## W (wolfram) (Im$\bar{3}$m), S solute atom at an W lattice site, coherent TB on (112),
r2SCAN meta-GGA results
Bader charge on S at the site closest to the fault plane: -1.09 e
nearest-neighbor distance of S on the site nearest the fault plane: 2.44 angstrom
Q$_{Bader}$(S), far from the fault: -0.99 e
shortest bond length of S in the bulk-like region away from the fault: 2.488 angstrom
relaxation volume at a bulk-like site far from the fault plane: -1.2 Å^3

## beta-gallium sesquioxide (C2/m), S dopant on an O site next to a vacant O site (SO–VO), charge +2, on the O site with 4 Ga at 1.87 to 2.07 Å and the O site with 3 Ga at 1.84 to 1.94 Å, atom: S with 4 Ga at 2.23 to 2.85 Å and 4 O at 2.81 to 2.85 Å, part of the defect
r2SCAN meta-GGA results
ground-state Bader charge of S: -0.91 e

## gaseous thiophene, S atom (bonded to 2 C), isolated molecule
r2SCAN on r2SCAN+rVV10 geometries results
Bader charge on S in the ground state: 0.25 e
net Bader charge of the core-ionized sulfur atom, core-hole charge included: 0.05 e

## bare bixbyite In2O3(111), S atom (in C2H5S; bonded to C, and to 2 In of the surface) of reacted EtSH (split into C2H5S (on In) and H (on O)), coverage 0.56 per nm²
r2SCAN on r2SCAN+rVV10 geometries results
remark: other products may be lower
Bader charge on S in the ground state: -0.56 e
net Bader charge of the core-ionized sulfur atom, core-hole charge included: -0.34 e
Bader electrons gained by the adsorbate upon core-hole creation (overestimates the charge transfer): 0.40

## clean (110) surface of NiAl, S atom (bonded to H and C, and to Ni of the surface) of intact adsorbed BuSH, coverage 1.08 per nm²
r2SCAN on r2SCAN+rVV10 geometries results
Bader charge on S in the ground state: 0.01 e
net Bader charge of the core-ionized sulfur atom, core-hole charge included: -0.15 e
Bader electrons gained by the adsorbate upon core-hole creation (overestimates the charge transfer): 0.62

## SiC (carborundum) (F$\bar{4}$3m), S_C at the (111) extrinsic stacking fault, charge 0
r2SCAN meta-GGA results
remark: the charge may not stay on the guest
Bader charge on S at the site closest to the fault plane: -1.66 e
nearest-neighbor distance of S on the site nearest the fault plane: 2.202 angstrom
Q$_{Bader}$(S), far from the fault: -1.68 e
shortest bond length of S in the bulk-like region away from the fault: 2.19 angstrom
relaxation volume at a bulk-like site far from the fault plane: 9.2 Å^3

## B4 zinc monoxide, S dopant on an O site next to a Sn dopant on a Zn site (SO–SnZn), charge +2, atom: S with 3 Zn at 2.28 to 2.29 Å and 1 Sn at 2.41 Å, part of the defect
r2SCAN meta-GGA results
ground-state Bader charge of S: -0.94 e

## clean Ru(0001) surface, S atom (in OS; bonded to O, and to 2 Ru of the surface) of reacted SOCl2 (split into OS (on Ru) and 2 × Cl (on Ru)), coverage 0.99 per nm²
r2SCAN on r2SCAN+rVV10 geometries results
remark: other products may be lower
Bader charge on S in the ground state: 0.46 e
net Bader charge of the core-ionized sulfur atom, core-hole charge included: 0.21 e
Bader electrons gained by the adsorbate upon core-hole creation (overestimates the charge transfer): 0.98

## 2H-tungsten(IV) sulfide, Ta dopant on a W site (TaW), 2H polytype, at the measured lattice, charge -1
r2SCAN meta-GGA results
6-atom average of the S net atomic charge (Bader) at 2.4 Å from the defect center: -0.75 e
6-atom average of the W net atomic charge (Bader) at 3.2 Å from the defect center: 1.32 e
3-atom average of the S net atomic charge (Bader) at 4.0 Å from the defect center: -0.69 e

## pristine surface of amorphous InGaZnO$_4$, S atom (in C2H5S; bonded to C, and to 2 Zn of the surface) of reacted EtSH (split into C2H5S (on Zn) and H (on O)), coverage 0.86 per nm²
r2SCAN on r2SCAN+rVV10 geometries results
remark: one small patch, and a learned potential made the glass; other products may be lower
Bader charge on S in the ground state: -0.54 e
net Bader charge of the core-ionized sulfur atom, core-hole charge included: -0.32 e
Bader electrons gained by the adsorbate upon core-hole creation (overestimates the charge transfer): 0.40

## bare Si(100), with buckled dimers (p(2×2)), S atom (bonded to 2 Si of the surface) of adsorbed atomic S, coverage 0.85 per nm²
r2SCAN on r2SCAN+rVV10 geometries results
Bader charge on S in the ground state: -1.22 e
net Bader charge of the core-ionized sulfur atom, core-hole charge included: -0.75 e
Bader electrons gained by the adsorbate upon core-hole creation (overestimates the charge transfer): 0.53

## bare, unpassivated (0001) surface of the α polymorph of Al$_2$O$_3$, S atom (bonded to 2 H, and to Al of the surface; donating an H bond to O) of intact adsorbed H2S, coverage 0.73 per nm²
r2SCAN on r2SCAN+rVV10 geometries results
remark: at best metastable, as a reacted form is lower
Bader charge on S in the ground state: -0.16 e
net Bader charge of the core-ionized sulfur atom, core-hole charge included: -0.14 e
Bader electrons gained by the adsorbate upon core-hole creation (overestimates the charge transfer): 0.21

## clean Ir(111) surface, S atom (bonded to 3 Ir of the surface) of adsorbed atomic S, coverage 0.98 per nm²
r2SCAN on r2SCAN+rVV10 geometries results
Bader charge on S in the ground state: -0.21 e
net Bader charge of the core-ionized sulfur atom, core-hole charge included: -0.29 e
Bader electrons gained by the adsorbate upon core-hole creation (overestimates the charge transfer): 1.08

## amorphous HfO$_2$ surface with OH at an areal density of 6.7 nm⁻², S atom (in ClOS; bonded to O and Cl, and to O of the surface; accepting an H bond from O) of reacted SOCl2 (split into ClO2S (with O from the slab, on Hf) and Cl (on Hf)), coverage 0.84 per nm²
r2SCAN on r2SCAN+rVV10 geometries results
remark: one small patch, and a learned potential made the glass; other products may be lower; less sure, as electrons probably drifted into a level that the hole pulls down
net Bader charge of the core-ionized sulfur atom, core-hole charge included: 1.81 e
Bader electrons gained by the adsorbate upon core-hole creation (overestimates the charge transfer): 0.61

## clean (100) surface of TiN, S atom (bonded to 2 C, and to Ti of the surface) of intact adsorbed thiophene, coverage 0.86 per nm²
r2SCAN on r2SCAN+rVV10 geometries results
Bader charge on S in the ground state: -0.15 e
net Bader charge of the core-ionized sulfur atom, core-hole charge included: -0.18 e
Bader electrons gained by the adsorbate upon core-hole creation (overestimates the charge transfer): 0.66

## bare Cu(111), S atom (in CH3S; bonded to C, and to 2 Cu of the surface; one of 2 alike) of reacted Me2S2 (split into 2 × CH3S (on Cu)), coverage 1.14 per nm²
r2SCAN on r2SCAN+rVV10 geometries results
remark: other products may be lower
Bader charge on S in the ground state: -0.39 e
net Bader charge of the core-ionized sulfur atom, core-hole charge included: -0.30 e
Bader electrons gained by the adsorbate upon core-hole creation (overestimates the charge transfer): 0.72